Simulation summary

Compound; Case; Functional; Remark; d(Al_mol···C_inh), shortest [Å]; Vertical position of the precursor's Al atom relative to the topmost non-hydrogen atom of the unperturbed layer, positive above [Å]; Q_Bader(adsorbate) [e]
a-SiO2 with a surface OH coverage of 4.1 per nm²; "triethylaluminium adsorbed on a full inhibitor layer of (dimethylamino)trimethylsilane (bound by SiMe3(NMe2) + H* → SiC3H9* + C2H7N; 2.8 per nm²), supercell area of 1.45 nm²"; r2SCAN+rVV10; "one patch of a glass that a learned potential made; the slab has a lower form"; 2.63; 0.9; 0.00